{"formula": "Bi1 Co1 F6 Rb1", "sg": "No. 143", "xc": "r2SCAN+U", "effective mass of electrons [m_0]": 7.90}
{"formula": "Fe3 O8 Te1", "sg": "No. 3", "xc": "r2SCAN+U", "effective mass of electrons [m_0]": 1.00}
{"formula": "C6H3OP", "sg": "Pnma", "xc": "r2SCAN+rVV10", "effective mass of electrons [m_0]": 1.10}
{"formula": "Cu2 Se5 Sr2 Th1", "sg": "No. 12", "xc": "r2SCAN+rVV10", "effective mass of electrons [m_0]": 0.54}
{"formula": "Ba1 Cu2 Te2", "sg": "No. 62", "xc": "r2SCAN+rVV10", "effective mass of electrons [m_0]": 0.53}
{"formula": "Co2 Mg1 Mn2 O8", "sg": "No. 44", "xc": "r2SCAN+U", "effective mass of electrons [m_0]": 2.10}
{"formula": "Cs1 K1 S2 Se1 Ti1", "sg": "No. 12", "xc": "r2SCAN+rVV10", "effective mass of electrons [m_0]": 4.50}
{"formula": "NH₄Al(CO₃)(OH)₂", "sg": "No. 62", "xc": "r2SCAN+rVV10", "effective mass of electrons [m_0]": 0.62}